Ga3 Ta2 Zr3 (P6$_3$/mcm) was studied in r2SCAN, where its occupation n_4d per Zr atom equals 3.0, its E$_F$-referenced center of mass of the occupied Zr 4d partial DOS equals -1.41 eV, its occupation n_5d per Ta atom equals 4.0, its E$_F$-referenced center of mass of the occupied Ta 5d partial DOS equals -1.76 eV, its occupation n_4s per Ga atom equals 1.1 and its E$_F$-referenced center of mass of the occupied Ga 4s partial DOS equals -6.56 eV.